Computed values

Crystal; Case; Functional; Remark; Vacancy formation energy of Si [eV]
Si self-diffusion along the Σ11 (113)[1-10] symmetric tilt grain boundary in diamond-cubic Si; charge 0; DD-PBE0; "not checked against measurements; not relaxed in its magnetic state"; 3.17